Calculated properties

At the DFT (PBEsol) level, a S-on-Cl substitution in fluorite-type strontium chloride (1 of 16 replaced) (remark: doubtful: it includes the strain energy of another functional's geometry) shows a substitution energy of 3.46 eV.